Simulation summary

- Ca2Pd3Ag (R-3m), neutral Ag vacancy, 24-atom cell: r2SCAN meta-GGA mean radial displacement of the defect's first coordination shell (positive outward) -0.042 Å, maximum host-atom displacement 0.044 Å
- hexagonal CrSnO2 (No. 194): DFT-LDA (remark: doubtful) N(E) within ~0.4 eV of EF 0.228 states/eV per atom
- AgAlSnSe4 (I-4), I substituting for Se, 1 in 20: HSE06 hybrid DFT calculated largest spacing between adjacent energy levels near the Fermi level 1.102 eV, calculated E_gap (HOMO-LUMO) 0.638 eV, total magnetization of the cell 1 μB, largest local spin magnetic moment μ_spin 0.194 μB; vs experiment: undoped AgAlSnSe4 (tetragonal): band gap 1.85 eV
- rhombohedral LaPt4CuGa2 (No. 166): DFT (PBEsol) incompressibility 146 GPa
- triclinic In4AlBP4As2 (No. 1): HSE06 hybrid DFT alloy formation enthalpy from the Cm parent compounds In2BP2As and In2AlP2As 3.392 meV per atom
- tetragonal CaCu4Si3 (No. 123), neutral missing Cu atom (VCu), simulation box of 32 atoms: EV93 N(E) within ~0.4 eV of EF 0.384 states/eV per atom
- orthorhombic YPdGa (No. 62), (001) surface plane, slab thickness = 15.0 Å: r2SCAN+SOC N(E) within ~0.2 eV of EF 0.557 states/eV per atom
- monoclinic LiP (No. 14), (010) surface plane, slab thickness = 9.8 Å: DFT-LDA vacuum work function 4.4 eV